When initially clean Si(100)-p(2×2) with buckled dimers after adsorption of 5.1 F atoms per nm² (1.18 nm² cell) is calculated with r2SCAN+rVV10 (remark: from a provisional projection), the mean F-Si ICOHP (added F bonded to 1 Si) is -8.12 eV and the mean F-Si bond order ICOBI (added F bonded to 1 Si) is 0.66.